1. ordered Mg0.6Zn0.1Cd0.3 in Cm: rev-vdW-DF2 (remark: doubtful: it includes the strain energy of another functional's geometry) formation energy referenced to the Immm phases of Mg3Zn2 and Mg3Cd2 6.675 meV atom⁻¹
2. BaRhSi3 in I4mm: mBEEF density of states N(E) averaged over approximately EF ± 0.2 eV 0.383 states/eV per atom
3. ScZn4Al in F-43m: r2SCAN cell volume per atom 15.8 A^3/atom
4. CsAgTe in P-6m2: r2SCAN directionally averaged hole effective mass (harmonic mean) 0.272 m_e